Relaxed structures from a DFT study of the gas-phase oxidative addition MoCl4 + SiHCl3 → MoH(SiCl3)Cl4

They can include metastable forms and fragments. Learned potentials proposed many of the starting structures.

A free molecule (7 Cl, 1 H, 1 Mo and 1 Si atoms, singlet), relaxed in ωB97X-D3(BJ):
10
pbc="F F F"
Mo 0.209 -1.104 -0.602
Cl -1.896 -0.734 -1.4
Cl -0.498 -2.048 1.284
Cl 1.202 0.395 -1.943
Cl 2.028 -2.473 -0.75
Cl -1.092 2.503 -0.828
Si -0.43 1.091 0.474
Cl 1.173 1.916 1.434
Cl -1.898 0.866 1.859
H 1.202 -0.411 0.473

The reactants' complex (7 Cl, 1 H, 1 Mo and 1 Si atoms, triplet), relaxed in ωB97X-D3(BJ):
10
pbc="F F F"
Mo -1.081 0.661 -1.266
Cl 0.967 0.427 -2.142
Cl -1.895 -1.088 -0.119
Cl -2.248 0.332 -3.154
Cl -1.82 2.717 -0.795
Cl 0.289 -1.569 2.974
Si 1.216 -0.72 1.4
H 1.117 -1.543 0.198
Cl 0.311 1.112 1.048
Cl 3.144 -0.329 1.855
